[r2SCAN] Al₁₆Hf₆Pd₇ in Fm-3m: reflectivity at 450 nm = 56 %, reflectivity at 550 nm = 54 %, reflectivity at 633 nm = 50 %, reflectivity at 650 nm = 49 %
[r2SCAN] Au₄Sc₃ in I4/mmm: magnetization M = 0.00 μB/atom